{"formula": "the gas-phase dissociative electron attachment e⁻ + TaCl4(OSiH3) → TaCl4⁻ + SiH3O", "xc": "CCSD(T)//ωB97X-D3(BJ)", "remark": "not checked against measurements; a ground state's spin is unsure", "0 K thermochemical limit for the reaction [eV]": 3.00}
{"formula": "corundum (aluminum oxide)", "case": "C-for-O substitution complexed with a C-for-O substitution, charge 0, spin 1, about C1 symmetry, nucleus: Al with 5 O at 1.86 to 2.01 Å and 1 C at 1.98 Å, 1.98 Å from the atom with the most spin, mean of 2 alike", "xc": "hybrid DFT (HSE06)", "remark": "the isotropic part lacks core polarization", "smallest-magnitude principal component of A(²⁷Al) [MHz]": 69.4, "intermediate-magnitude principal component of A(²⁷Al) [MHz]": 69.7, "largest-magnitude principal component of A(²⁷Al) [MHz]": 87.4}